Calculated properties

Formula; Symmetry; Case; Theory; Remark; Electron work function [eV]
Mn₃Ir(10-10) slab; P6₃/mmc, hexagonal; d_slab = 4.5 Å; DFT (PBE); doubtful; 4.96